{"compound": "SiGe", "space_group": "Pmma, #51", "system": "(010)-plane biaxial strain: -1%", "method": "AM05", "elastic strain energy [meV per atom]": 2.476, "average in-plane stress (tensile positive) [GPa]": -1.849}
{"compound": "ZnSnF6", "space_group": "Pm, #6", "system": "(100)-plane biaxial strain: +2%", "method": "PBE+D3(BJ)", "elastic strain energy [meV per atom]": 2.777, "average in-plane stress (tensile positive) [GPa]": 1.589}
{"compound": "AlPO4", "space_group": "I-4", "system": "+2% biaxial strain in the (001) plane, other dimensions held", "method": "r2SCAN", "elastic strain energy [meV per atom]": 1.541, "average in-plane stress (tensile positive) [GPa]": 0.779}
{"compound": "LiLu4AlSe8", "space_group": "F-43m, #216", "system": "(110)-plane biaxial strain: +1.2%", "method": "PET-MAD-S 1.6 (machine-learned potential)", "elastic strain energy [meV per atom]": 2.145, "average in-plane stress (tensile positive) [GPa]": 1.127}
{"compound": "IrPtSi2", "space_group": "Pmc2_1, #26", "system": "shear strain of +3.6% between the [010] and [100] directions", "method": "PET-MAD-S 1.6 (machine-learned potential)", "elastic strain energy [meV per atom]": 7.413, "shear stress component [GPa]": 4.495}
{"compound": "MgLa2O4", "space_group": "I4/mmm, #139", "system": "(001)-plane biaxial strain: -0.8%", "method": "PBEsol", "elastic strain energy [meV per atom]": 1.389, "average in-plane stress (tensile positive) [GPa]": -2.098}
{"compound": "ZnAl2O4 spinel", "system": "(001)-plane biaxial strain: -1.5%", "method": "rigid-ion Morse (force field)", "elastic strain energy [meV per atom]": 3.150, "average in-plane stress (tensile positive) [GPa]": -3.689}
{"compound": "SrHfO3", "space_group": "Imma", "system": "+0.5% uniaxial strain along [100]", "method": "PBEsol", "elastic strain energy [meV per atom]": 0.215, "uniaxial stress σ (positive in tension) [GPa]": 1.214}
{"compound": "Zn2HfSnO6", "space_group": "R3", "system": "+2.4% biaxial strain in the (11-20) plane, other dimensions held", "method": "PBEsol", "elastic strain energy [meV per atom]": 12.77, "average in-plane stress (tensile positive) [GPa]": 5.987}
{"compound": "rock-salt NaBr", "space_group": "Fm-3m, #225", "system": "(111)-plane biaxial strain: -0.75%", "method": "PBE+SOC", "elastic strain energy [meV per atom]": 0.334, "average in-plane stress (tensile positive) [GPa]": -0.268}
{"compound": "ZnCdBi4O12", "space_group": "Pm", "system": "-0.8% biaxial strain in the (100) plane", "method": "PBE", "elastic strain energy [meV per atom]": 1.022, "average in-plane stress (tensile positive) [GPa]": -1.263}
{"compound": "η2-AlCu", "system": "[001] axis strained uniaxially by +1.5%", "method": "MACE-MPA-0 (machine-learned potential)", "elastic strain energy [meV per atom]": 1.349, "uniaxial stress σ (positive in tension) [GPa]": 2.034}
{"compound": "Te-I", "system": "[1-100] axis strained uniaxially by -1.6%", "method": "revPBE", "elastic strain energy [meV per atom]": 0.616, "uniaxial stress σ (positive in tension) [GPa]": -0.273}
{"compound": "InSb", "system": "ε_biax = +3% in the (001) plane, all other strains zero", "method": "PET-OMat-S (machine-learned potential)", "elastic strain energy [meV per atom]": 14.41, "average in-plane stress (tensile positive) [GPa]": 2.035}
{"compound": "GaAl2InO6", "space_group": "R3, #146", "system": "shear strain of +0.75% between the [1-100] and [0001] directions", "method": "r2SCAN", "elastic strain energy [meV per atom]": 0.166, "shear stress component [GPa]": 0.747}
{"compound": "MgSiO3", "space_group": "R3c, #161", "system": "[1-100] axis strained uniaxially by -0.8%", "method": "revPBE", "elastic strain energy [meV per atom]": 0.741, "uniaxial stress σ (positive in tension) [GPa]": -2.973}